According to detailed balance with unit sticking on RPBE//rev-vdW-DF2, AlF<sub>2</sub>I on the Al-terminated (10-11) surface of Ni<sub>2</sub>Al<sub>3</sub> (remark: the same calculation in rev-vdW-DF2 missed its lab check on binding energies) has a log10 of the desorption rate constant in s⁻¹ (200 °C) of -3.7, a log10 of the desorption rate constant in s⁻¹ (300 °C) of -0.1 and a log10 of the desorption rate constant in s⁻¹ (400 °C) of 2.3. According to PBEsol with a finer k-mesh on r2SCAN+rVV10 geometries, a shorted capacitor of polar (Pca21) HfO2 (111) between Ru(0001) electrodes (6 cation planes thick, hcp Ru strained to fit the film, abrupt single-domain model, polarization counted from cubic fluorite, with 1/2 H added for each outermost cation at its top interface) (remark: not checked against measurements) has an energy difference between the polarities (polarized up minus down) of -0.16 J/m². According to PBEsol on r2SCAN+rVV10 geometries, a shorted capacitor of polar (Pca21) HfO2 (001) between Hf(0001) electrodes (8 cation planes thick, hcp Hf strained to fit the film, abrupt single-domain model, polarization counted from cubic fluorite) (remark: the same calculation in r2SCAN+rVV10 missed its lab check; the electrode is strained by up to 5.6%; includes any change in the interface's bonding) has a change in the electron barrier on polarization switching (pointing away from the electrode minus toward it) of -0.60 eV. According to DFT (PBEsol), the band of the twist of NH2 bonded to Hf and Si (mixed with the wag of NH2 bonded to Hf and Si; 2 modes per cell) at the reacting site before the step N-H* + N-HfCl3* → (N)2HfCl2* + HCl (earlier: HfCl4 binds at N-H and loses Cl as HCl) on β-Si<sub>3</sub>N<sub>4</sub>(0001) (NH<sub>2</sub>: 6.0 nm⁻², NH: 6.0 nm⁻²) (in-plane cell area of 1.5 nm²) (remark: such values missed their lab check in r2SCAN+rVV10) has a harmonic wavenumber (intensity-weighted mean) of 943 cm-1. According to rev-vdW-DF2, the dissociation of adsorbed NH<sub>3</sub> to adsorbed NH<sub>2</sub> and H on Mo(110) with 2.3 preadsorbed acetylacetonate ligands per nm² (1.75 nm² cell, acac: acetylacetonate) (remark: this method missed its lab check on clean surfaces' barriers; the layer has a lower arrangement that the search missed) has an activation barrier from the adsorbed reactant of 0.81 eV. At the rev-vdW-DF2 level, the reaction Ir(C2H4)2(acac)* → Ir(CH3C(O)CC(CH3)O)(C2H4)2* + H* on Ir(211) precovered with 6.6 CH3 per nm² (1.82 nm² cell, acac: acetylacetonate) (remark: this method missed its lab check on clean surfaces' barriers; the barrier may be far too high, as the path may not begin at the reactant's lowest pose; DFT didn't follow the whole path; it binds differently on the clean surface) shows an energy of the transition state less that on the clean surface, both relative to the gas of 3.15 eV. At the r2SCAN on HSE06 geometries level, Si on C's site next to vanadium (V, which isn't a vacancy) on Si's site in 4H-SiC in P63mc (4H polytype, charge +2, spin 1/2, on the hexagonal site of C and the hexagonal site of Si, about Cs symmetry, nucleus: Si with 4 C at 1.88 to 1.90 Å, 3.59 Å from the atom with the most spin, mean of 2 alike) shows a net spin on the atom (in its Voronoi cell) of 0.006 electrons. According to ωB97M-V//r2SCAN+rVV10, the reaction Zr* + 4 F* + 4 CH3OH(g) → Zr vacancy + Zr(OCH3)4(g) + 4 HF(g) at a top Zr atom (originally bonded to 6 F) on amorphous ZrF4 (1.39 nm² cell) (remark: r2SCAN+rVV10 missed its lab check on which materials etch; one site of one small amorphous model) has an overall reaction energy per atom removed of 4.82 eV. According to HSE06-D3//r2SCAN+rVV10, CF2 adsorbed on AlN(0001), with three F for every four top Al atoms (coverage 1.00 per nm², reacted: split into C (on Al and N) and 2 × F (on Al), 2 C-F bonds opened) (remark: not checked against measurements; the slab has an unscreened polarization field; other products may be lower) has a reactive adsorption energy from the gas (negative if exothermic) of -4.46 eV. At the RPBE on r2SCAN geometries level, an Zr atom occupying an Ni site in amorphous Ni<sub>50</sub>Zr<sub>50</sub> (averaged over sites) (remark: not checked against measurements; a learned potential made the glass; only 1 site gave a value; sites were chosen for an easy hop of the host's atom) shows a binding energy to a neighbouring Ni vacancy (positive if they attract) of 0.05 eV and a barrier to hop into a neighbouring Ni vacancy of 0.07 eV. At the rev-vdW-DF2 level, the reaction AlH(CH3)2* → Al(CH3)2* + H* on Al-terminated γ-TiAl(110) precovered with 17.5 F per nm² (in-plane cell area 1.37 nm²) (remark: the layer has a lower arrangement that the search missed; the barrier may be too high, as the path starts above the reactants' lowest state; the surface itself rearranges; the layer rearranges into a higher form than its reference, and a lower one may exist; the search may have missed a lower arrangement of the layer; may include a further rebuilding of the surface) shows a Al-H distance in the transition state (breaking bond) of 3.58 Å, a magnitude of the transition state's imaginary frequency (rigid slab) of 43 cm-1, a net Bader charge on the adsorbate in the transition state of 0.27 e and a zero-point correction to the forward barrier of -0.05 eV. According to r2SCAN+rVV10, O2 adsorbed on bare monoclinic WO3(001) (coverage 0.92 per nm², intact) (remark: not checked against measurements) has an adsorption energy (negative if bound) of -0.29 eV. At the rev-vdW-DF2//r2SCAN+rVV10 level, the etch step (*Ge)GeH2F + H(g) → *Ge• + GeH3F(g) (H• breaking the last Ge-Ge back bond) on Ge(111), with one H on each top Ge atom (1.25 nm² cell) (remark: not checked against measurements) shows an adsorption energy before reaction (negative if bound) of -0.04 eV, a reaction energy (from the separated reactants to the separated products) of -1.17 eV, a reaction energy (from the separated reactants to the adsorbed products, before desorption) of -1.37 eV and a desorption energy of the gaseous product of 0.21 eV. According to r2SCAN meta-GGA, boundary diffusion of P in hcp Ru along the (11-22)[1-100] symmetric tilt boundary (remark: this method missed its lab check) has an activation energy including any defect formation (along [1-100]) of 3.32 eV, an activation energy including any defect formation (along [11-2-3]) of 2.75 eV, an activation energy in the easiest direction minus the bulk's of -0.87 eV and an activation energy in the easiest direction minus the bulk's, plus the segregation energy of -1.50 eV. According to LC-ωPBE-D3(BJ)/SMD//B3LYP-D4, the aqueous cleavage of the Si-Si bond of SiF3-SiH(SiH3)2 (a cluster model of silicon) by F⁻ (3 further explicit waters, etchant at 1 mol/L, associative path) (remark: this method missed its lab check; the change with temperature is unreliable) has a log10 of the Eyring rate per bond in s⁻¹ (80 °C, 1 mol/L of etchant) of 1.6. At the rev-vdW-DF2 level, the band of the rock of CH3 bonded to C (mixed with the rock of CH2 bonded to C and Ru; the higher in wavenumber of 2 such; one mode per cell) at the reacting site after the step O-H* + Ru(EtCp)(dmpd) → O-Ru(dmpd)* + EtCpH (dmpd = 2,4-dimethylpentadienyl) on α-cristobalite SiO2(101) with 4.9 single silanols per nm² (1.6 nm² cell) (remark: not checked against measurements; the product may have lower forms) shows an infrared intensity (per cell, field normal to the surface) of 10 km/mol. At the binary-encounter-Bethe (BEB) theory on G0W0 levels//ωB97X-D3(BJ) level, gaseous SnMe3(NH2) (name: amidotrimethyltin) (remark: not checked against measurements) shows a total electron-impact ionization cross section at 70 eV of 16.9 Å², a total electron-impact ionization cross section at 100 eV of 16.2 Å², a total electron-impact ionization cross section at 200 eV of 12.5 Å², a total electron-impact ionization cross section at 500 eV of 7.15 Å² and a total electron-impact ionization cross section at 1000 eV of 4.29 Å². According to transition-state theory on rev-vdW-DF2, an isolated In adatom on clean Ta-terminated θ-TaN(0001) (remark: the same calculation in r2SCAN+rVV10 missed its lab check on barriers; only a scale, as the barrier is under 3 kT) has a rate per path of hopping in the easiest direction (100 °C) of 1.1e+11 s⁻¹, a rate per path of hopping in the easiest direction (250 °C) of 2.3e+11 s⁻¹ and a rate per path of hopping in the easiest direction (400 °C) of 3.5e+11 s⁻¹. According to r2SCAN meta-GGA, a Zn atom (bonded to 4 O; 3.89 Å from the defect) at an O vacancy (charge 0; the missing O was bonded to 1 Ga and 3 Zn; nearest metals Zn at 1.4 Å, Ga at 1.7 Å, Zn at 2.5 Å, Zn at 2.7 Å and Zn at 2.8 Å) in amorphous ternary oxide containing gallium and zinc in a mole ratio of 1 to 2 (remark: not checked against measurements; a learned potential made the glass; with the core hole its sign may differ) has an initial-state Zn 1s binding-energy shift (relative to its element's mean in the defect-free film) of 0.47 eV and an initial-state Zn 1s binding-energy shift (relative to the same atom without the defect) of -0.07 eV. According to PBEsol ΔSCF on r2SCAN geometries, vanadium on a lattice site in diamond (carbon) (charge +1, atom: C with 4 C at 1.53 to 1.57 Å and 1 V at 2.15 Å, 2.2 Å from the defect) (remark: such values missed their lab check; one k-point can split like atoms by about 0.3 eV) has a core-level C 1s binding-energy shift (relative to the perfect crystal) of 1.41 eV. At the r2SCAN meta-GGA level, an O atom (neighbours Zn at 1.93 Å (which has 4 O), In at 2.06 Å (5 O), In at 2.14 Å (6 O); 3.21 Å from the defect) at an O vacancy holding one H (charge +1; as H on metal; the missing O was bonded to 3 Zn; nearest metals Zn at 1.7 Å, Zn at 1.8 Å, Zn at 2.7 Å, Zn at 2.9 Å and Zn at 3.2 Å) in amorphous ternary oxide containing indium and zinc in a mole ratio of 1 to 2 (remark: such values missed their lab check; a learned potential made the glass) shows a quadrupole coupling C_Q of ¹⁷O of 3.37 MHz and a field-gradient asymmetry η of 0.56. According to r2SCAN meta-GGA, a zinc substitutional on boron in zincblende boron nitride (M<sub>tot</sub> = 1 μ_B at q = 0, M<sub>tot</sub> = 0 μ_B at q = -1) (remark: such values missed their lab check) has a relaxation energy (charge 0, from the geometry of charge -1) of 0.26 eV, a Huang Rhys factor (charge 0, from the geometry of charge -1) of 2.2, an effective phonon energy (charge 0, along the 0/-1 configuration coordinate) of 86 meV, a relaxation energy (charge -1, from the geometry of charge 0) of 0.29 eV, a Huang Rhys factor (charge -1, from the geometry of charge 0) of 2.4 and an effective phonon energy (charge -1, along the 0/-1 configuration coordinate) of 97 meV. According to HSE06+D3(BJ)//r2SCAN+rVV10, an adsorbed Ni monomer on fully F-capped Si(111) (one F per topmost Si) (remark: the same calculation in r2SCAN+rVV10 missed its lab check on metal adatoms; it lies within the top layers, so is no ordinary adatom; an idealized termination) has an adsorption energy from the free atom (negative if bound) of -3.167 eV. According to DFT (PBEsol), Al substituting for Si at the coincidence interface of C54 TiSi<sub>2</sub>(001) with bcc Ta(110) (solute areal density 1/(1.18 nm²), lattice-matched with 6:15 surface cells at a relative rotation of 10.7°, Ta lattice strained 1.6% and 0.2%, lattice parameters ordered a < b < c) (remark: not checked against measurements; an idealized interface, with no sites tried inside the Ta) has a segregation energy from a substitutional site in bulk TiSi2 (negative if bound) (most stable site) of -0.66 eV. At the r2SCAN+rVV10 level, a loss peak (mostly the antisymmetric C-H stretch of CH3 bonded to Ga) in the infrared difference spectrum (after less before, reacting groups only, field normal to the surface, 20 cm-1 line width) of the step O-GaMe2* + H2O → O-GaMe(OH)* + CH4 (earlier: GaMe3 binds at O-H and loses Me as CH4) on a-InGaZnO<sub>4</sub> with 6.9 surface OH sites per nm² (in-plane cell area of 1.2 nm²) (remark: not checked against measurements; one small patch, and a learned potential made the glass; the product may have lower forms) shows an infrared intensity lost (per cell, as that of one line of the same height) of 15 km/mol. At the r2SCAN+rVV10 level, wurtzite ZnO with 25% Cd on the cation sublattice ((0001)-oriented film at -3% biaxial strain, single Zn<sub>36</sub>Cd<sub>12</sub>O<sub>48</sub> special quasirandom structure, lowest unconstrained polarization-switching path found for 48 formula units) shows a volume per cation site (at the transition state) of 25.16 Å³, a c/a ratio (at the transition state) of 1.741 and a computed band gap (at the transition state) of 0.67 eV. At the RPBE on r2SCAN geometries level, diffusion of interstitial molybdenum in vanadium aluminum carbide (V<sub>2</sub>AlC) in No. 194 (remark: not checked against measurements) shows a migration barrier (within the (001) plane) of 0.74 eV, a upper bound on the migration barrier (in all three dimensions) of 5.42 eV and a solution energy at the highest saddle (against bulk Mo) of 4.99 eV. At the r2SCAN+rVV10 level, the etch step (*Ge)2(*SiH)Ge• + NF3(g) → (*Ge)2(*SiH)GeF + NF2(g) (the dangling bond taking F from NF3) on (100) surface of Si<sub>0.5</sub>Ge<sub>0.5</sub> in the 2×1 reconstruction with one H at each end of every dimer (simulation cell of 1.22 nm²) (remark: one random arrangement of the alloy) shows a Ge-F distance at the transition state (a bond that the reaction forms) of 2.57 Å, a F-N distance at the transition state (a bond that the reaction breaks) of 1.55 Å and a lower bound on the transition state's imaginary frequency of 442 cm-1. According to r2SCAN+rVV10, Sn-doped polar orthorhombic HfO<sub>2</sub> (Pca2₁) with Sn on 6.25% of cation sites (biaxially strained (-2%) (111) film, single Hf<sub>30</sub>Sn<sub>2</sub>O<sub>64</sub> SQS, coherent polarization reversal by exchange of the polar and nonpolar spacer layers) (remark: not checked against measurements) has an energy of the reversed state relative to the start, with the dopants left in place of 0.0 meV per formula unit, a spontaneous polarization (half the charge switched along c) of 57.3 μC/cm² and a spontaneous polarization (normal to the film) of 34.2 μC/cm². According to r2SCAN meta-GGA, the recoil ejection of Mo from the surface of monolayer of MoS<sub>2</sub> with S replaced by O at 0.7 per nm² (outward normal recoil of Mo (5 Mo-S, 1 Mo-O surface bonds, depth 1.63 Å below the top atom), cell area 1.40 nm², 0 K) has a mean length of its Mo-S bonds to the surface (before the kick) of 2.41 Å, a length of its Mo-O bond to the surface (before the kick) of 2.07 Å, a Bader charge of the kicked Mo (before the kick) of 1.25 e, a mean Bader charge of the O bonded to it (before the kick) of -0.94 e and a mean Bader charge of the S bonded to it (before the kick) of -0.56 e. According to RPBE on r2SCAN geometries, an interstitial gallium atom in ditantalum nitride (Ta<sub>2</sub>N) in No. 162 (remark: not checked against measurements; it pushes an atom of N off its site) has a solution energy (against bulk Ga) of 5.50 eV. According to ωB97X-D3(BJ), the transition state of the gas-phase abstraction Ti(N(CH3)2)2Cl2 + OH → Ti(CH3NCH2)(N(CH3)2)Cl2 + H2O (on the doublet surface) has a C-H distance (breaking bond) of 1.41 Å, a C-H Mayer bond order (breaking bond) of 0.52, a O-H distance (forming bond) of 1.23 Å and a O-H Mayer bond order (forming bond) of 0.41.